Crystal & Symmetry & System & Method & Remark & Result \\
\hline
BaGa2H2 & P-3m1 & r2SCAN structure & r2SCAN + Boltzmann transport with a constant mean free path & not checked against measurements; its Fermi surface is small, so slight doping could change this greatly & three-axis average of the transverse orbital MR at a field-mean free path product of 100 T nm 3.4 %; three-axis average of the transverse orbital MR at a field-mean free path product of 1000 T nm 170 %; orbital contribution to the longitudinal magnetoresistance at Bλ = 100 T nm, averaged over x, y and z 0.85 %; orbital contribution to the longitudinal magnetoresistance at Bλ = 1000 T nm, averaged over x, y and z 21 % \\
overlayer of NH on Si-terminated CoSi$_2$(111) & - & 1.12 nm² cell & optB88-vdW//rev-vdW-DF2 & not checked against measurements; the surface itself rearranges & ΔE$_f$ per adsorbate at 3.6 nm^-2 vs. NH$_3$(g) and H$_2$(g), mean -0.17 eV; ΔE$_f$ per adsorbate at 9.9 nm^-2 vs. NH$_3$(g) and H$_2$(g), mean -0.11 eV; ΔE$_f$ per adsorbate at 10.8 nm^-2 vs. NH$_3$(g) and H$_2$(g), mean -0.09 eV; ΔE$_f$ per adsorbate at 11.7 nm^-2 vs. NH$_3$(g) and H$_2$(g), mean -0.06 eV; ΔE$_f$ per adsorbate at 15.2 nm^-2 vs. NH$_3$(g) and H$_2$(g), mean 0.01 eV \\
H-doped InGaZnO$_4$ (R3m, 2.78% of O sites substituted, 1.4×10²¹ cm⁻³) & - & crystal with Ga and Zn in separate layers, periodic array of neutral dopants, site beside 1 Ga and 3 Zn, at the undoped r2SCAN lattice, site symmetry m, no spin-orbit coupling & r2SCAN & the same calculation in HSE06 missed its lab check & optical bandgap increase with E$_F$ raised rigidly in the undoped host bands to give the same electron count 1.350 eV; electron optical mass (pristine host, rigid-band model, same carrier concentration) 0.467 m0; unscreened plasmon energy of the undoped host at matched electron density in the rigid-band approximation (RBA) 2.01 eV \\
polar orthorhombic Hf$_{0.5}$Zr$_{0.5}$O$_2$ (Pca2₁) with N on 3.12% of anion sites, charge-compensated by vacancies on 1.56% of O sites & - & stress-free, one quasi-random Hf16Zr16O61N2 cell, uniform polarization reversal through the tetragonal structure & LDA & not checked against measurements & ferroelectric switching barrier 42.8 meV per formula unit; reaction energy of polarization switching, E$_{final}$ − E$_{initial}$, without dopant rearrangement 12.4 meV per formula unit; P$_s$ = ΔP/2 along the c axis 51.9 μC cm⁻² \\
vacuum-separated ZrO$_2$ (100) slab containing 6 cation planes and constructed from the nonpolar orthorhombic structure (space group Pbcn) & - & indexed on a 5.0 × 5.6 × 5.2 Å cell, with 1 H2O taken up on each face per 29 Å² cell & one-shot HSE06 on r2SCAN+rVV10 orbitals and geometries & not checked against measurements; the Pbcn crystal isn't quite a minimum; sensitive to the arrangement of H; the k-mesh can miss a band edge & E$_{vac}$ − E$_{VBM}$ averaged over both surfaces 7.69 eV; χ (mean of both faces) 1.95 eV; theoretical band-gap energy (counting any surface states) 5.7 eV \\
two-atom system of uncharged Ar and Ni in free space & - & lowest electronic state found, spin-unrestricted & scalar-relativistic r2SCAN & - & ⟨S²⟩(R = 1.8 Å) 0.25; ⟨S²⟩(R = 2 Å) 2.01; ⟨S²⟩(R = 2.2 Å) 2.01; ⟨S²⟩(R = 2.4 Å) 2.01; ⟨S²⟩(R = 2.6 Å) 2.01; ⟨S²⟩(R = 2.8 Å) 2.01 \\
amorphous indium zinc oxide with an atomic In:Zn ratio of 2:1 & - & Zn atom (bonded to 4 O at 1.94 to 2.00 Å), defect-free, quenched sample 1 & LAK on r2SCAN geometries & such values missed their lab check; a learned potential made the glass; the sign means little, as η is near 1 & electric quadrupole interaction constant C_Q(⁶⁷Zn) -19.7 MHz \\
surface step HCOOH* + Cl* → HCOO* + HCl* on an Mo(110) slab carrying 5.3 preadsorbed Cl atoms per nm² & - & 1.12 nm² cell & harmonic transition-state theory on optB88-vdW//rev-vdW-DF2 & the same calculation in rev-vdW-DF2 missed its lab check on clean surfaces' barriers; an adsorbed state may be short-lived; the layer rearranges into a higher form than its reference, and a lower one may exist; only an estimate, as no saddle converged & log₁₀(k_−1/s⁻¹), reverse step, per site with θ = 1 for each reacting adsorbate, T = 300 °C 9.1 \\
an extra Y atom in amorphous Ta2N & - & relaxed from the largest voids, mean over sites & PBEsol on r2SCAN geometries & not checked against measurements; a learned potential made the glass; the glass settled further at some sites & E$_{sol}$ (ref. bulk Y) 0.00 eV \\
MoO$_2$Cl$_2$(OH$_2$)⁺ → O⁺ + MoOCl$_2$(OH$_2$) in the gas phase & - & - & ωB97M-V//ωB97X-D3(BJ) & not checked against measurements & ΔE$_{diss}$(0 K) 8.68 eV \\
TiN(111) covered by a complete O layer continuing the N sublattice, with H on one third of the O atoms & - & reaction O-H* + MoO2Cl2 → O-MoO2Cl* + HCl, 0.93 nm² cell & rev-vdW-DF2//r2SCAN+rVV10 & r2SCAN+rVV10 missed its lab check on barriers; the path was followed in a higher electronic state & apparent activation energy relative to the separated reactants -0.19 eV \\
amorphous SiO$_2$ surface bearing 4.1 OH groups per nm² & - & reaction [C2H3O2]* + Hf(MeCp)2Me(OMe) → Me* + [C2H3O2]Hf(MeCp)2(OMe) (Hf(MeCp)2Me(OMe) = methoxo(methyl)bis(methylcyclopentadienyl)hafnium) at a full inhibitor layer of acetic acid (bound by AcOH + OH* → C2H3O2* + H2O; 3.4 per nm²), 1.45 nm² cell, gas at 10 Pa & transition-state theory on optB88-vdW//r2SCAN+rVV10 & not checked against measurements; an unconfirmed saddle; one patch of a glass that a learned potential made; the slab has a lower form; with estimated vibrations & log10 of the first-order rate constant for reaction of the adsorbed species, in s⁻¹, at 250 °C -6.8 \\
4H-SiC & P63mc & Nb on C's site, 4H polytype, quasi-cubic (k) C site, charge +1, Nb relaxed off the site, no free-carrier scattering, averaged over directions & PBEsol (partly with r2SCAN force constants) + T-matrix and Boltzmann transport & the same calculation in r2SCAN missed its lab check on dopants that give free carriers; the defect's scattering is probably a little low; from a small supercell, whose images affect the defect strongly & lattice thermal conductivity κ$_L$ (300 K, 1e17 defects/cm³) 421 W/mK; lattice thermal conductivity (LTC) with 1 × 10^18 defects/cm^3 at T = 300 K 389 W/mK; κ$_{lat}$(300 K) at a defect concentration of 1×10¹⁹ cm⁻³ 270 W/mK; k$_{ph}$ (300 K, defect conc. 1e20 cm⁻³) 124 W/mK \\
the gas-phase dissociative ionization e⁻ + SiF2ClI → SiF2Cl⁺ + I + 2 e⁻ & - & - & ωB97M-V//ωB97X-D3(BJ) & not checked against measurements & minimum energy thermochemically required for the reaction at 0 K 11.73 eV \\
gas-phase reaction GeH3(OH) → GeH3 + OH & - & - & r2SCAN-D4//PBE0-D3(BJ) & not checked against measurements & bond dissociation energy at 298 K (as an enthalpy) 399.0 kJ/mol \\
Si(100)-(2×1), with one H on each dimer atom versus amorphous SiO2 with 4.1 OH per nm² & - & initial uptake of Si2H6 with no inhibitor, precursor at 10 Pa & transition-state theory on HSE06-D3(BJ)//r2SCAN+rVV10 (no better than guessing on published processes) & r2SCAN+rVV10 missed its lab check on sticking probabilities; first steps on ideal surfaces, not a film's selectivity; one patch of a glass that a learned potential made; the slab has a lower form; this approach missed its lab check on selectivity & common logarithm of the H-terminated Si to SiO$_2$ uptake-rate ratio at T = 400 °C -4.4; common logarithm of the H-terminated Si to SiO$_2$ uptake-rate ratio at T = 500 °C -3.6; common logarithm of the H-terminated Si to SiO$_2$ uptake-rate ratio at T = 600 °C -3.1 \\